| Formula | System | Method | Remark | Ga 1s BE shift (initial state only) vs. mean Ga BE of the defect-free film [eV] | Initial-state gallium 1s core-electron binding energy minus that of the same atom without the defect [eV] |
|---|---|---|---|---|---|
| amorphous 2:3:1 indium-gallium-zinc oxide | Ga atom (bonded to 5 O; 3.89 Å from the defect) at an O vacancy with one H 3.0 Å away (charge -1; as H on metal; the missing O was bonded to 2 Ga and 1 Zn; the metals nearest to the vacant site are Zn at 1.8 Å, In at 2.0 Å, In at 2.5 Å, Ga at 3.3 Å and Ga at 3.5 Å) | r2SCAN | not checked against measurements; a learned potential made the glass; metals trap two of the electrons, and in HSE06 such forms are almost never as stable as charge +1; includes a lasting rearrangement of the glass; without the cell's charged background, about 0.2 eV higher per unit of positive charge; with the core hole its sign may differ | 0.13 | 0.17 |
| amorphous Ga-Zn oxide (Ga:Zn = 5:1) | Ga atom (bonded to 4 O; 2.93 Å from the defect) at an O vacancy (charge +2; the missing O was bonded to 2 Ga and 1 Zn; nearest metals Ga at 2.1 Å, Ga at 2.5 Å, Zn at 2.6 Å, Ga at 2.9 Å and Ga at 3.3 Å) | r2SCAN | not checked against measurements; a learned potential made the glass; includes a lasting rearrangement of the glass; without the cell's charged background, about 0.2 eV higher per unit of positive charge; with the core hole its sign may differ | -0.13 | -0.20 |
| amorphous gallium-zinc oxide (2:1 Ga:Zn) | Ga atom (bonded to 4 O; 3.12 Å from the defect) at an O vacancy holding one H (charge +1; as H on metal; the missing O was bonded to 2 Ga and 1 Zn; nearest metals Ga at 1.6 Å, Zn at 2.4 Å, Ga at 2.4 Å, Ga at 3.1 Å and Ga at 3.1 Å) | r2SCAN | not checked against measurements; a learned potential made the glass; without the cell's charged background, about 0.2 eV higher per unit of positive charge; with the core hole its sign may differ | 0.30 | 0.04 |
| amorphous indium-gallium oxide (1:5 In:Ga) | Ga atom (bonded to 5 O; 2.52 Å from the defect) at interstitial H (charge +1; as a hydroxyl; nearest metals Ga at 2.4 Å, Ga at 2.5 Å, Ga at 2.9 Å, In at 3.0 Å and Ga at 3.1 Å) | r2SCAN | not checked against measurements; a learned potential made the glass; includes a lasting rearrangement of the glass; without the cell's charged background, about 0.2 eV higher per unit of positive charge; with the core hole its sign may differ | 0.01 | 0.21 |
| amorphous Ga-Zn oxide (Ga:Zn = 1:1) | Ga atom (bonded to 4 O; 3.65 Å from the defect) at an O vacancy holding one H (charge +1; as H on metal; the missing O was bonded to 2 Ga and 1 Zn; nearest metals Ga at 1.8 Å, Zn at 2.0 Å, Ga at 3.1 Å, Ga at 3.5 Å and Zn at 3.6 Å) | r2SCAN | not checked against measurements; a learned potential made the glass; without the cell's charged background, about 0.2 eV higher per unit of positive charge; with the core hole its sign may differ | -0.02 | -0.13 |
| amorphous indium-gallium oxide (1:2 In:Ga) | Ga atom (bonded to 5 O; 3.44 Å from the defect) at interstitial H (charge -1; as H on metal; nearest metals Ga at 1.7 Å, Ga at 1.9 Å, In at 3.3 Å, Ga at 3.4 Å and Ga at 3.4 Å) | r2SCAN | not checked against measurements; a learned potential made the glass; usually not the lowest form at this charge; without the cell's charged background, about 0.2 eV higher per unit of positive charge; with the core hole its sign may differ | 0.10 | -0.12 |
| amorphous 1:4:1 indium-gallium-zinc oxide | Ga atom (bonded to 4 O; 2.93 Å from the defect) at interstitial H (charge -1; as H on metal; nearest metals Zn at 1.7 Å, In at 1.8 Å, Ga at 2.8 Å, Ga at 2.9 Å and Ga at 3.4 Å) | r2SCAN | not checked against measurements; a learned potential made the glass; usually not the lowest form at this charge; without the cell's charged background, about 0.2 eV higher per unit of positive charge; with the core hole its sign may differ | -0.59 | -0.07 |
| amorphous 3:2:1 indium-gallium-zinc oxide | Ga atom (bonded to 4 O; 2.43 Å from the defect) at interstitial H (charge +1; as a hydroxyl; nearest metals Ga at 2.2 Å, Ga at 2.4 Å, Zn at 2.5 Å, In at 3.0 Å and In at 3.0 Å) | r2SCAN | not checked against measurements; a learned potential made the glass; without the cell's charged background, about 0.2 eV higher per unit of positive charge; with the core hole its sign may differ | -0.11 | 0.09 |
| amorphous indium-gallium oxide (2:1 In:Ga) | Ga atom (bonded to 4 O; 3.24 Å from the defect) at interstitial H (charge +1; as a hydroxyl; nearest metals In at 2.3 Å, In at 2.6 Å, In at 2.7 Å, In at 2.7 Å and Ga at 3.0 Å) | r2SCAN | not checked against measurements; a learned potential made the glass; without the cell's charged background, about 0.2 eV higher per unit of positive charge; with the core hole its sign may differ | 0.29 | -0.09 |
| Ga2O3 in the amorphous state | Ga atom (bonded to 4 O; 3.00 Å from the defect) at an O vacancy holding one H (charge -1; as H on metal; the missing O was bonded to 3 Ga; nearest metals Ga at 1.7 Å, Ga at 1.9 Å, Ga at 2.1 Å, Ga at 3.1 Å and Ga at 3.3 Å) | r2SCAN | not checked against measurements; a learned potential made the glass; metals trap two of the electrons; includes a lasting rearrangement of the glass; without the cell's charged background, about 0.2 eV higher per unit of positive charge; with the core hole its sign may differ | 0.20 | -0.01 |
| amorphous In-Ga-Zn oxide (In:Ga:Zn = 1:3:2) | Ga atom (bonded to 4 O; 3.12 Å from the defect) at interstitial H (charge -1; as H on metal; nearest metals In at 1.9 Å, Ga at 1.9 Å, Zn at 2.0 Å, Ga at 3.1 Å and Ga at 3.3 Å) | r2SCAN | not checked against measurements; a learned potential made the glass; usually not the lowest form at this charge; without the cell's charged background, about 0.2 eV higher per unit of positive charge; with the core hole its sign may differ | 0.27 | -0.20 |
| amorphous In-Ga-Zn oxide (In:Ga:Zn = 1:1:2) | Ga atom (bonded to 4 O; 3.22 Å from the defect) at an O vacancy holding one H (charge +1; as H on metal; the missing O was bonded to 1 In, 1 Ga and 2 Zn; nearest metals Ga at 1.8 Å, Zn at 2.2 Å, In at 2.5 Å, Zn at 2.9 Å and Ga at 3.2 Å) | r2SCAN | not checked against measurements; a learned potential made the glass; without the cell's charged background, about 0.2 eV higher per unit of positive charge; with the core hole its sign may differ | 0.11 | -0.13 |
| amorphous gallium-zinc oxide (1:2 Ga:Zn) | Ga atom (bonded to 4 O; 3.65 Å from the defect) at an O vacancy holding one H (charge +1; as H on metal; the missing O was bonded to 1 Ga and 3 Zn; nearest metals Ga at 1.8 Å, Zn at 2.3 Å, Zn at 2.4 Å, Zn at 2.5 Å and Zn at 3.6 Å) | r2SCAN | not checked against measurements; a learned potential made the glass; without the cell's charged background, about 0.2 eV higher per unit of positive charge; with the core hole its sign may differ | -0.15 | -0.14 |
| amorphous gallium-zinc oxide (1:5 Ga:Zn) | Ga atom (bonded to 4 O; 3.21 Å from the defect) at interstitial H (charge +1; as a hydroxyl; nearest metals Zn at 2.4 Å, Zn at 2.5 Å, Zn at 2.5 Å, Zn at 2.6 Å and Zn at 2.8 Å) | r2SCAN | not checked against measurements; a learned potential made the glass; includes a lasting rearrangement of the glass; without the cell's charged background, about 0.2 eV higher per unit of positive charge; with the core hole its sign may differ | -0.34 | 0.00 |
| amorphous indium-gallium oxide (1:1 In:Ga) | Ga atom (bonded to 4 O; 3.93 Å from the defect) at an O vacancy holding one H (charge +1; as H on metal; the missing O was bonded to 1 In and 2 Ga; nearest metals Ga at 1.6 Å, In at 2.2 Å, Ga at 2.8 Å, In at 3.4 Å and Ga at 3.6 Å) | r2SCAN | not checked against measurements; a learned potential made the glass; includes a lasting rearrangement of the glass; without the cell's charged background, about 0.2 eV higher per unit of positive charge; with the core hole its sign may differ | 0.20 | 0.20 |